- clean Si0.75Ge0.25(001)-2×1, band of the Si-Si stretch of SiH2 bonded to Si (one mode per cell) at the reacting site after the step Si2H6(g) → Si2H5* + H* (at the two atoms of one dimer (bare Si and bare Si)), 2.4 nm² cell: rev-vdW-DF2 (remark: the product may have lower forms) harmonic vibrational frequency 393 cm-1
- TiCpCl adsorbed on Si-terminated TiSi(210) (axes b < c < a): rev-vdW-DF2 shortest adsorbate-to-substrate Ti–Si bond distance 2.46 angstrom, nearest-neighbour distance from adsorbate Ti to surface Ti 2.98 angstrom, shortest adsorbate-to-substrate C–Ti bond distance 2.63 angstrom, shortest adsorbate-to-substrate Cl–Ti bond distance 2.45 angstrom, maximum Ti–C bond distance in the adsorbate 2.38 angstrom, longest intra-adsorbate C-C bond length 1.43 angstrom
- Ag-doped Ru(0001) (one substitutional Ag in the topmost layer): rev-vdW-DF2 Δz of Ag from the topmost clean-surface atoms (positive outward) 0.44 angstrom, off-site displacement of Ag 0.44 angstrom, nearest Ag–Ru separation 2.81 angstrom, AIM atomic charge q_Ag -0.14 e, greatest distance moved by a host atom 0.07 angstrom
- 4H-silicon carbide (space group P63mc), complex formed by a C vacancy and a Si vacancy, 4H host, hh configuration on the C and Si sublattices, +1 charge state, spin-3/2, near-C3v symmetry: PBEsol on HSE06 geometries (remark: such values missed their lab check; a state with opposed spins is lower; not HSE06's ground state; not a gapped ground state in this method; not corrected for spin contamination) electron spin dipole-dipole part of the fine-structure parameter D 1191 MHz, magnitude of the transverse zero-field splitting from dipolar spin-spin coupling alone 0.00 MHz
- zinc-blende aluminum arsenide, Be at the Al position, charge state -1, free-carrier scattering neglected, defect concentration 1 × 10²⁰ cm⁻³: PBEsol (partly with r2SCAN force constants) + T-matrix and Boltzmann transport (remark: the same calculation in r2SCAN missed its lab check on dopants that give free carriers) avg. phonon-defect scattering rate (ΔM only, f = 0.5 THz) 0.0011 ns⁻¹, avg. phonon-defect scattering rate (ΔM only, f = 1 THz) 0.020 ns⁻¹, avg. phonon-defect scattering rate (ΔM only, f = 1.5 THz) 0.12 ns⁻¹, avg. phonon-defect scattering rate (ΔM only, f = 2 THz) 0.65 ns⁻¹, avg. phonon-defect scattering rate (ΔM only, f = 3 THz) 5.6 ns⁻¹, avg. phonon-defect scattering rate (ΔM only, f = 4 THz) 7.3 ns⁻¹
- iPrOH adsorbed on a free monolayer of MoS2, adsorbed without dissociation, 0.72/nm²: HSE06-D3//r2SCAN+rVV10 (remark: not checked against measurements) adsorption energy (negative if bound) -0.41 eV
- the gas-phase reaction AlBr3(OMe2) → AlBr3 + Me2O: a collision-limit estimate on ωB97M-V//PBE0-D3(BJ) (remark: not checked against measurements) upper bound on log10(k∞/s⁻¹) at 200 °C 3.6, upper bound on log10(k∞/s⁻¹) at 300 °C 6.1, upper bound on log10(k∞/s⁻¹) at 400 °C 7.8
- substitutional nitrogen impurity (N_O) in an amorphous oxide of Ga and Zn in the atomic ratio 2:1, on a host O site, original nearest neighbours Ga (1.84 Å), Ga (1.88 Å) and Zn (1.96 Å): r²SCAN (remark: a learned potential made the glass; not checked against measurements, and a related check on crystals missed; the RPA puts such levels lower in energy; one site in one model) trap depth E_c − E_t (+/-) 1.40 eV
- Mn at the Σ11 (113)[1-10] symmetric tilt grain boundary in fcc Cu, 1.18 solute atoms per nm²: RPBE (remark: the same calculation in r2SCAN missed its lab check) impurity segregation energy at its preferred segregation site, relative to its preferred site in bulk copper (negative if bound) -0.07 eV
- gas-phase oxidative addition Pt(acac)2 + H2O → PtH(acac)2(OH), acac: acetylacetonate: ωB97M-V//ωB97X-D3(BJ) (remark: this method missed its lab check on activation energies) activation enthalpy at 298 K relative to the separated reactants on the singlet surface 200.3 kJ/mol
- phosphosilicate glass (PSG) with P:Si = 1:8 (Si32P4O74 model), reaction P=O + NH3 → P(NH2)-OH of one molecule with one P=O bond, one typical 1.46 Å bond, attacked P center with r_P–O = 1.46/1.55/1.57/1.58 Å, O of P=O coordinated by 1 P: r2SCAN+rVV10 (remark: the glass is a bond-switching model; other bonds change too) zero-point energy correction to the pre-reaction complex energy (relative to the free gas and the empty glass) 0.17 eV
- gas-phase abstraction Rh(acac)(cod) + OH → Rh(CH3C(O)CHC(CH2)O)(cod) + H2O, acac: acetylacetonate, cod: 1,5-cyclooctadiene: r2SCAN-D4//ωB97X-D3(BJ) (remark: the same calculation in ωB97M-V missed its lab check on transition metals' reaction enthalpies) enthalpy of reaction at 298 K -107.5 kJ/mol